Calculated properties

formula  system  method  remark  H binding energy with EF at the conduction band edge of a-HfO2 (free-atom reference, positive = bound) [eV]
oxygen-vacancy–hydrogen complex near the interface of an amorphous HfO2 film on amorphous SiO2  2.7 Å into the amorphous HfO2 from interface 1  HSE06  one site in one model; includes a wider rearrangement of the stack; not checked against measurements  4.03